DFT results

1. γ-PdCl2, two-dimensional (2D) nanosheet, 1-layer-thick film: hybrid DFT (HSE06) computed band gap Eg 2.47 eV
2. YSc4AlN6 [C2/m], (100) surface, 4.7 Å film: hybrid DFT (HSE06) (remark: doubtful: the cell's symmetry or starting geometry may have kept it from a lower structure) computed band gap Eg 0.00 eV
3. Ca3NiCu [P21/m, monoclinic]: DFT (PBEsol) computed band gap Eg 0.00 eV
4. Fr2HgF2Cl2 [I4/mmm, tetragonal], (100) face, 7.4 Å slab: hybrid DFT (HSE06) computed band gap Eg 3.40 eV
5. HfTaN [P4/nmm, tetragonal], (100) face, 6.5 Å slab: hybrid DFT (HSE06) computed band gap Eg 0.00 eV
6. Sc3PdGaSn [I4/mmm, tetragonal]: DFT (r2SCAN) computed band gap Eg 0.00 eV
7. ordered Ga0.2Al0.8As0.4Sb0.6 [Cm, monoclinic], (010) face, 4.2 Å slab: HISS+SOC computed band gap Eg 2.33 eV
8. YbAl2Ge2 [P-3m1, trigonal], (0001) face, 20.2 Å slab: DFT (PBEsol) computed band gap Eg 0.00 eV
9. Ti6AsPO [Cm, monoclinic]: hybrid DFT (HSE06) computed band gap Eg 0.00 eV
10. Mg3Ir2PtIn3 [P-62m, hexagonal], (10-10) face, 19.7 Å slab: DFT (r2SCAN) computed band gap Eg 0.00 eV
11. Na3WO3F3 [R3, rhombohedral]: DFT (PBEsol) computed band gap Eg 4.50 eV
12. TlInSe [C2/m], (100) surface, 10.8 Å film: DFT (PBEsol) computed band gap Eg 0.00 eV
13. Ca4FeO5 [I4/m], (001) surface, 9.4 Å film: HISS computed band gap Eg 3.35 eV
14. GdRuO4 [P21/c, monoclinic], (001) face, 3.6 Å slab: PBEsol+DMFT (remark: not the ground state; 4f levels left out) computed band gap Eg 0.00 eV
15. Ag2In, (001) surface slab, approximately 12 Å in thickness, {0001}-oriented in the parent hexagonal frame, tin in place of the outermost indium: hybrid DFT (HSE06) computed band gap Eg 0.00 eV
16. HfZrSi2O8 [I-4]: hybrid DFT (HSE06) computed band gap Eg 6.19 eV